Computed values

ordered Hf<sub>0.25</sub>Ti<sub>0.25</sub>Zr<sub>0.5</sub>O<sub>2</sub> in P-1, no. 2 / B3LYP (remark: doubtful: it includes the strain energy of another functional's geometry) / mixing enthalpy with respect to P21/c HfZrO<sub>4</sub> and P21/c TiZrO<sub>4</sub>: 8.240 meV per atom